DFT results

At the GLLB-SC level, a free-standing 2D crystal of SnSSe shows a mh* (harmonic average over directions) of 0.403 mₑ.
According to GGA-PBE, YInAlN3 (space group P21) (+3.6% shear strain between [100] and [010]) (remark: doubtful) has a mh* (harmonic average over directions) of 1.907 mₑ.
According to PBEsol+D3(BJ), alpha-NaH2N (space group Fddd) (+3% uniaxial strain along [001]) has a mh* (harmonic average over directions) of 2.696 mₑ, a strain energy of 0.581 meV/atom and a uniaxial stress (tension positive) of 0.627 GPa.
According to GGA-PBEsol, Sr3Zr2SnO9 (space group P4/mmm) has a mh* (harmonic average over directions) of 1.454 mₑ.
At the GGA-PBE level, ordered Hf0.5Ti0.5O2 (space group Cm) (+2% uniaxial strain along [010], other dimensions held) (remark: doubtful) shows a mh* (harmonic average over directions) of 8.291 mₑ.
At the GGA-PBEsol level, TiSnO4 (space group Pnc2) (-0.8% uniaxial strain along [010]) (remark: doubtful) shows a mh* (harmonic average over directions) of 1.706 mₑ.
At the DFT-LDA level, MgGeO2 (space group P4/nmm) (remark: doubtful) shows a mh* (harmonic average over directions) of 1.545 mₑ.
According to DFT-LDA, ordered ZnS0.875Se0.125 (space group P3m1) has a mh* (harmonic average over directions) of 0.407 mₑ.
At the revPBE+D3 level, monoclinic lithium metaborate (-2.25% uniaxial strain along [001]) (remark: doubtful) shows a mh* (harmonic average over directions) of 2.286 mₑ.
According to GGA-PBE, LaYAl2O6 (space group P4/mmm) (remark: doubtful) has a mh* (harmonic average over directions) of 0.865 mₑ.
At the r²SCAN level, Rb3NbO8 (space group I-42m) (remark: doubtful) shows a mh* (harmonic average over directions) of 4.788 mₑ.
According to GLLB-SC, ordered Sn0.2Si0.8C (space group P3m1) has a mh* (harmonic average over directions) of 0.599 mₑ.
According to GGA-PBEsol, GaAl2Sb3 (space group I-4m2) (-0.5% uniaxial strain along [001]) has a mh* (harmonic average over directions) of 0.119 mₑ, a strain energy of 0.130 meV/atom and a uniaxial stress (tension positive) of -0.271 GPa.
According to PW91, magnesium monoxide (-0.75% uniaxial strain along [110]) has a mh* (harmonic average over directions) of 0.860 mₑ, a strain energy of 0.486 meV/atom and a uniaxial stress (tension positive) of -2.119 GPa.
According to r²SCAN+D4, silver(I) nitrite (space group Imm2) (-1.2% uniaxial strain along [100]) has a mh* (harmonic average over directions) of 1.592 mₑ, a strain energy of 0.300 meV/atom and a uniaxial stress (tension positive) of -0.298 GPa.
According to PBE+D3(BJ), ordered Mg0.75Zn0.25O (space group Cmmm) (-0.8% uniaxial strain along [010]) (remark: doubtful) has a mh* (harmonic average over directions) of 1.527 mₑ.
According to RPBE, HfWO5 (space group Pmn21) (-2% biaxial strain in the (010) plane) has a mh* (harmonic average over directions) of 1.538 mₑ.
At the r²SCAN level, GaAlN2 (space group P3m1) (+1.5% biaxial strain in the (11-20) plane, other dimensions held) shows a mh* (harmonic average over directions) of 0.651 mₑ, a strain energy of 7.185 meV/atom and an average in-plane stress (σxx + σyy)/2 (tensile > 0) of 6.930 GPa.
At the PBE+D3(BJ) level, AlAsS2Se2 (space group P-4) (+2% uniaxial strain along [110]) (remark: doubtful: the differences between the cells may be largely numerical noise or rounding) shows a mh* (harmonic average over directions) of 0.667 mₑ.
At the r²SCAN+rVV10 level, Sn3GeSe4 (space group Pm) shows a mh* (harmonic average over directions) of 0.290 mₑ.
At the r²SCAN level, PbSi5Ge6 (space group Cm) (remark: doubtful: the gap is so narrow that the bands may be inverted) shows a mh* (harmonic average over directions) of 0.111 mₑ.
According to DFT-LDA, zinc orthosilicate (space group I-42m) has a mh* (harmonic average over directions) of 1.681 mₑ.
According to r²SCAN+D3(BJ), Mo4S4SeTe3 (space group Pm) (-0.5% biaxial strain in the (001) plane) has a mh* (harmonic average over directions) of 1.280 mₑ, a strain energy of 0.751 meV/atom and an average in-plane stress (σxx + σyy)/2 (tensile > 0) of -1.030 GPa.
At the GGA-PBE level, SnWO5 (space group Pm) (+0.8% biaxial strain in the (001) plane) shows a mh* (harmonic average over directions) of 2.148 mₑ.
According to GGA-PBE, MgZnO2 (space group P-4m2) (+1.2% biaxial strain in the (001) plane) has a mh* (harmonic average over directions) of 0.797 mₑ, a strain energy of 1.045 meV/atom and an average in-plane stress (σxx + σyy)/2 (tensile > 0) of 1.141 GPa.
According to DFT-LDA, manganese(II) chromite (space group I41md) (remark: doubtful) has a mh* (harmonic average over directions) of 3.275 mₑ.
At the GGA-PBEsol level, SrTaSbO6 (space group F-43m) (remark: doubtful) shows a mh* (harmonic average over directions) of 1.408 mₑ.
At the GGA-PBEsol level, CdZnS2 (space group P3m1) shows a mh* (harmonic average over directions) of 0.428 mₑ.
At the GGA-PBEsol level, cubic BaTiO3 (space group Pm-3m) (-3.6% uniaxial strain along [110], other dimensions held) shows a mh* (harmonic average over directions) of 0.564 mₑ, a strain energy of 18.64 meV/atom and a uniaxial stress (tension positive) of -13.83 GPa.
At the mBJ level, PbAs2S4 (space group Pnma) (remark: doubtful) shows a mh* (harmonic average over directions) of 1.054 mₑ.
At the DFT-LDA level, KAlHf2O6 (space group Amm2) (remark: doubtful) shows a mh* (harmonic average over directions) of 2.049 mₑ.
At the DFT-LDA level, LaYGa2O6 (space group R32) (remark: doubtful) shows a mh* (harmonic average over directions) of 1.637 mₑ.